- molybdenite (MoS2) (space group No. 194), C interstitial: r2SCAN+rVV10 Bader charge of the C atom (defect charge -1) -1.05 e, Bader charge of the C atom (defect charge -2) -1.04 e
- Cu2O (space group No. 224), C-on-Cu substitution: DFT-r2SCAN Bader charge of the C atom (defect charge +1) 0.41 e
- H-covered GaN(0001)-2×2 with N adatoms, neutral C atom on N's site, 1.05 nm² cell: r2SCAN+rVV10 (remark: the polar slab has an unscreened field) Bader charge of the C atom (in the second atomic layer) -1.39 e, Bader charge of the C atom (in the fourth atomic layer) -1.48 e, Bader charge of the C atom (in the sixth atomic layer) -1.49 e
- monoclinic ZrO2, C interstitial: DFT-r2SCAN Bader charge of the C atom (defect charge +4) 2.27 e, Bader charge of the C atom (defect charge +2) 1.18 e, Bader charge of the C atom (defect charge +1) 0.60 e, Bader charge of the C atom (defect charge 0) 0.07 e
- wurtzite AlN (space group P63mc), C on Al's site: DFT-r2SCAN Bader charge of the C atom (defect charge +1) 1.01 e, Bader charge of the C atom (defect charge 0) 0.83 e, Bader charge of the C atom (defect charge -1) 0.19 e
- C on N's site in a stack of monoclinic HfO2(010) between TiN(001) electrodes with 3.7 more O per nm², electrode surface layer at interface 1, local coordination 5×Ti, areal concentration 9.4×10¹³ cm⁻²: LAK (remark: one site in one model) Bader charge of the C atom -1.85 e
- substitutional C at the O site in an amorphous HfO2 stack between Ti3AlC(001) electrodes, in the interfacial atomic layer of the electrode at interface 1, 1 Al and 2 Hf nearest neighbours, areal density 7.2×10¹³ cm⁻²: DFT-PBEsol (remark: one site in one model; the defect moves or rebonds away from this site) Bader charge of the C atom -2.43 e
- trigonal Te, C interstitial: r2SCAN+rVV10 Bader charge of the C atom (defect charge +2) -1.12 e, Bader charge of the C atom (defect charge +1) -1.13 e, Bader charge of the C atom (defect charge 0) -1.17 e, Bader charge of the C atom (defect charge -1) -1.07 e, Bader charge of the C atom (defect charge -2) -1.16 e
- AlAs, C-on-Al substitution: DFT-r2SCAN Bader charge of the C atom (defect charge +1) -0.76 e, Bader charge of the C atom (defect charge 0) -0.68 e, Bader charge of the C atom (defect charge -1) -0.57 e
- 1T-SnS2 (monolayer, free-standing), defect: C adatom: DFT-HSE06 (remark: the same atoms are lower as another defect; such sites, shapes and spins missed their lab check) Bader charge of the C atom (charge +1) -0.99 e, net spin moment (charge 0) 0.0 μB, distance from the C atom to its nearest neighbour, S (charge 0) 1.58 Å, height of the C atom above the sheet's outer atomic plane (charge 0) 0.41 Å, Bader charge of the C atom (charge 0) -0.94 e, net spin moment (charge -1) 1 μB
- clean GaAs(110), neutral C atom on As's site, 1.35 nm² cell: r2SCAN+rVV10 Bader charge of the C atom (in the top atomic layer) -1.22 e, Bader charge of the C atom (in the second atomic layer) -1.45 e, Bader charge of the C atom (in the third atomic layer) -1.43 e, Bader charge of the C atom (in the fourth atomic layer) -1.43 e, Bader charge of the C atom (in the sixth atomic layer) -1.43 e
- B-Ta2O5, C interstitial: DFT-r2SCAN Bader charge of the C atom (defect charge +4) 2.39 e, Bader charge of the C atom (defect charge 0) 0.27 e, Bader charge of the C atom (defect charge -2) -0.66 e